DFT results

Within PBE+D3(BJ), In1 Se4 Ta1 [P-6m2] (at 1 GPa) is found to have a volume per atom of 22.1 A^3/atom.